* Hf₀.₅Zr₀.₅O₂ in the antipolar Pbca structure with a cation-site Si doping level of 6.25%, clamped to the polar phase's (111) plane at -3% biaxial strain, in its own lowest orientation, one quasi-random Hf15Zr15Si2O64 cell: DFT (r2SCAN) (remark: not checked against measurements; the monoclinic phase is strongly distorted) E_rel (reference: monoclinic film) 66.6 meV per formula unit